Computed values

We ran HSE06 on NbNi3 in Pmmn (r2SCAN structure, axes a < c < b) and found that its a-axis ρ₀λ figure of merit in the constant-mean-free-path approximation is 12.6 ×10⁻¹⁶ Ω m², its ρ₀λ product along b (constant mean free path approximation) is 10.1 ×10⁻¹⁶ Ω m², its c-axis ρ₀λ figure of merit in the constant-mean-free-path approximation is 25.7 ×10⁻¹⁶ Ω m² and its ρλ (constant λ, from direction-averaged σ) is 13.8 ×10⁻¹⁶ Ω m².
When the aqueous cleavage of the Si-O bond of SiH-O at a corner of the cage Si4O6, whose other corners bear H (a cluster model of hydrogen silsesquioxane) by HF with H3O⁺ (extra explicit H2O: 3, etchant: 1 mol/L, preassociated, mechanism: associative) is calculated with PBE0-D3(BJ)/SMD//B3LYP-D4 (remark: this method missed its lab check; in ωB97M-V/SMD it lies below a neighboring minimum, so is no barrier from that side), the ΔG(TS2, Si–O cleavage + 2 H transfers) vs. separated reactants at 25 °C is 32.8 kJ/mol.
When the ligand transfer F* + SiHCl(CH3)2 → Cl* + SiHF(CH3)2, which hands Cl to a top Mg atom (originally bonded to 5 F) on MgF₂(110) (surface area of 1.58 nm² per cell) is calculated with ωB97M-V//r²SCAN+rVV10 (remark: not checked against measurements; the ligand ends on another atom), the ΔE (separated reactants → separated products) is -0.06 eV and the ΔE_des of the gaseous product is 0.57 eV.
When an O atom (bonded to 2 In and 1 Ga; 3.74 Å from the defect) at interstitial H (charge -1; as H on metal; nearest metals Ga at 1.5 Å, Ga at 2.5 Å, Ga at 2.6 Å, Zn at 3.2 Å and Ga at 3.4 Å) in amorphous InGaZnO4 of low density (5.53 g/cm³) is calculated with r2SCAN (remark: not checked against measurements; a learned potential made the glass; usually not the lowest form at this charge; includes a lasting rearrangement of the glass; without the cell's charged background, about 0.2 eV higher per unit of positive charge; with the core hole its sign may differ), the initial-state oxygen 1s core-electron binding energy minus its mean value in the film without defects is -0.21 eV and the change in the atom's initial-state O 1s binding energy on introducing the defect is 0.21 eV.